| formula | symmetry | functional | result |
|---|---|---|---|
| Ba₈Ni₆N₇ | C2/c | r2SCAN | gap slope with pressure 0.2 meV/GPa; computed gap slope with log volume -0.01 eV; computed least direct gap slope with log volume -0.35 eV; log moment slope with log volume 1.11; hydrostatic bulk modulus 59.5 GPa |
| Hg2SO4 | P2/c | r2SCAN+rVV10 | gap slope with pressure -6.8 meV/GPa; computed gap slope with log volume 0.30 eV; computed least direct gap slope with log volume -0.39 eV; hydrostatic bulk modulus 44.4 GPa |
| La₃BiSe₆ | Cmc2₁ | r2SCAN+rVV10 | gap slope with pressure -57.6 meV/GPa; computed gap slope with log volume 2.83 eV; computed least direct gap slope with log volume 1.63 eV; hydrostatic bulk modulus 49.2 GPa |
| SrFe(CO₃)₂ | P1̄ | r2SCAN+U | gap slope with pressure -24.6 meV/GPa; computed gap slope with log volume 2.08 eV; computed least direct gap slope with log volume 2.08 eV; log moment slope with log volume 0.02; hydrostatic bulk modulus 84.3 GPa |